[r²SCAN] GaAl2N2As in P3m1: reflectance at 589 nm = 14.83 %, refractive index at 589 nm = 2.232, extinction coefficient at 589 nm = 0.190, refractive index at 193 nm = 2.206, extinction coefficient at 193 nm = 2.048
[rev-vdW-DF2] Ta3W2Mo3 in Pmmm: density of states within about 0.2 eV of the Fermi level = 0.507 states/eV per atom
[PBEsol] ScAs in P63/mmc: bulk modulus = 91 GPa
[HSE06] CoRu2Ni2 in I4mm: density of states within about 0.2 eV of the Fermi level = 0.385 states/eV per atom, spin polarisation near the Fermi level = -4.25 %, largest spin moment on one atom = 2.137 μB
[r²SCAN] β-CsCl: Poisson's ratio (Hill average) = 0.316, longitudinal speed of sound in a polycrystal = 2.656 km/s, transverse speed of sound in a polycrystal = 1.378 km/s, elastic Debye temperature = 131.1 K [measured: CsCl (CsCl type, Pm-3m): longitudinal speed of sound = 2.809 km/s (298 K, Hill average from single-crystal constants, ultrasonic pulse), transverse speed of sound = 1.586 km/s (298 K, Hill average from single-crystal constants, ultrasonic pulse); CsCl (Pm-3m): Poisson's ratio = 0.27, Debye temperature = 175 K (from measurements near half the Debye temperature)]
[r²SCAN] Cs5CuAs2 in R-3m: formation energy = -0.44 eV per atom
[rSCAN] Mg2SSe in Fmmm (remark: doubtful: it includes the strain energy of another functional's geometry): formation energy = -1.56 eV per atom
[PET-OMAD-S (machine-learned potential)] Ti3V2N4 in C2/m, at 4 GPa: volume = 9.6 Å³ per atom
[PBEsol] ordered Sn0.8Ge0.2Te in I4/mmm, uniaxial strain ∥ [001]: +1.5%: energy relative to the unstrained cell = 2.622 meV/atom, uniaxial stress, positive in tension = 1.865 GPa
[r²SCAN] Pd3Sn in Fm-3m: lattice constant a = 6.368 Å, density = 11.26 g/cm³, mean distance to the nearest neighbour = 2.758 Å
[GW (G0W0 from HSE06)] Ga2SSeTe in Cm: computed band gap = 2.05 eV
[r2SCANh] Cd6BeS3Te4 in R3m, at 8 GPa: computed band gap = 1.06 eV